r2SCAN+rVV10 predicts that a (211) slab of tetragonal La2ScSi2 (space group P4/mbm) has a workfunction of 3.17 eV.
HSEsol gives triclinic Cu8In4Al4Te15S (space group P1) a V/N of 27.5 Å³/atom.
the study of adsorption in HSE06+D4 (starting from r2SCAN's structures) gives a (112) slab of tetragonal NdAu2Al2 (space group P4/nmm) a COOH adsorption energy (HSE06+D4) of -1.96 eV, an adsorption energy of COOH relative to that of HCOO at the HSE06-D4 level of 1.43 eV and a HCOO adsorption energy (HSE06+D4) of -3.39 eV.
r²SCAN predicts that tetragonal Cu4MnTe4 (space group I-42m) has a net spin moment of 0.41 μ_B/atom.
GGA-PBEsol predicts that Sr2La2O5 (space group Cmce) has a bulk elastic modulus of 111 GPa.
an optimally tuned hybrid (PBE-based, with a spin-orbit correction) predicts that tetragonal TlInTe2 has a computed difference between the minimum direct gap and the fundamental gap with the optimally tuned hybrid functional of 0.04 eV.
r²SCAN predicts that the (001) surface of Mo2Be3B2 (space group C2/m) has a workfunction of 3.99 eV.
r²SCAN gives orthorhombic Nd3Mg4Ga4 (space group Immm) a modulus of elasticity in shear of 46 GPa and a Young's modulus of 109 GPa.